Computed values

HSEsol gives a nanosheet of CdF2 an ionisation energy of 10.4 eV. PBE+D3(BJ) predicts that a nanosheet of Sb2SeTe2 (remark: doubtful) has an ionisation energy of 5.4 eV. revPBE+D3(BJ)+SOC predicts that a nanosheet of CdI2 (bilayer, 180° twist, I above subsurface I) has an ionisation energy of 5.8 eV. PBE0@PBE predicts that a nanosheet of InS has an ionisation energy of 7.3 eV. PBE+D3(BJ) gives a nanosheet of GaTe (bilayer, 0° twist, Te at the hollow site) (remark: doubtful) an ionisation energy of 4.8 eV. rev-vdW-DF2 predicts that a nanosheet of GaSe (bilayer, parallel stacking, Se over Se) has an ionisation energy of 5.8 eV. PBE+D3(BJ) gives a nanosheet of InTe (bilayer, parallel stacking, Te over Te) an ionisation energy of 5.2 eV. rev-vdW-DF2 predicts that a nanosheet of PtS2 (bilayer, parallel stacking, S over S) has an ionisation energy of 6.2 eV. HSE06@PBE predicts that a nanosheet of SnSe2 (bilayer, one layer rotated by 180°, Se directly above Se) has an ionisation energy of 6.4 eV. HSE06 gives a nanosheet of MgI2 an ionisation energy of 7.0 eV. LDA gives a nanosheet of GaInS2 (180°-twisted bilayer with S in the hollow position) (remark: doubtful) an ionisation energy of 5.9 eV. vdW-DF-cx predicts that a sheet of LuTlPI (two layers, parallel, Tl over Lu) (remark: doubtful) has an ionisation energy of 5.3 eV. rev-vdW-DF2 gives a nanosheet of Bi2Te3 (two monolayers in the same orientation, tellurium above bismuth) an ionisation energy of 5.2 eV. r²SCAN+D3(BJ)-ATM gives a nanosheet of GaInSTe (bilayer, 180° twist, S on top of Te) (remark: doubtful) an ionisation energy of 4.9 eV. r²SCAN+D3(BJ) gives a sheet of Bi2Te2S (two layers, parallel, Te over S) an ionisation energy of 5.4 eV. rVV10 predicts that a nanosheet of BiSbSe2Te (two monolayers in the same orientation, selenium above tellurium) has an ionisation energy of 5.6 eV. HSE06 gives a sheet of BiSbSeTe2 (two layers, parallel, Te over Te) (remark: doubtful) an ionisation energy of 5.1 eV. PBEsol+D4 predicts that a nanosheet of GaInTe2 (bilayer, parallel stacking, Te over Te) (remark: doubtful) has an ionisation energy of 5.0 eV. HSE06@PBE predicts that a nanosheet of MoSe2 (bilayer, parallel stacking, Se over Se) has an ionisation energy of 5.4 eV. PBE+D3 predicts that a nanosheet of AsSbSe2Te (bilayer, 180° twist, Se on top of As) (remark: doubtful) has an ionisation energy of 5.1 eV. RPBE predicts that a nanosheet of Zn2PBr (bilayer, 180° twist, Br on top of Zn) (remark: doubtful) has an ionisation energy of 3.9 eV. LDA gives a nanosheet of Sc2SeTe2 (two monolayers in the same orientation, tellurium above scandium) (remark: doubtful) an ionisation energy of 5.6 eV. PBE+D3(BJ) gives a nanosheet of Ga2TeSe (bilayer, 180° twist, Te on top of Ga) (remark: doubtful) an ionisation energy of 5.5 eV. LDA gives a nanosheet of Sb2Se2Te (bilayer, one layer rotated by 180°, Se directly above Se) (remark: doubtful) an ionisation energy of 4.7 eV. PBE gives a sheet of WS2 (two layers, parallel, S over S) an ionisation energy of 5.5 eV. r²SCAN+rVV10 predicts that a nanosheet of Hf2N2IBr (two monolayers in the same orientation, iodine above hafnium) (remark: doubtful) has an ionisation energy of 5.6 eV. PBEsol+D3(BJ) predicts that a nanosheet of BiSbTe3 (bilayer, 180° twist, Te above subsurface Te) (remark: doubtful) has an ionisation energy of 4.8 eV. PBE gives a nanosheet of Sc2CdSe4 (two monolayers in the same orientation, selenium above scandium) an ionisation energy of 5.4 eV. LDA gives a nanosheet of Bi2S3 an ionisation energy of 6.6 eV. PBE0@PBE gives a nanosheet of GaInSeTe (bilayer, 0° twist, Se at the hollow site) (remark: doubtful) an ionisation energy of 5.5 eV. WC gives a nanosheet of TiSe2 (two monolayers in the same orientation, selenium above titanium) (remark: doubtful) an ionisation energy of 6.0 eV. LDA predicts that a sheet of HfSe2 (two layers, turned 180°, Se over Hf) has an ionisation energy of 6.4 eV.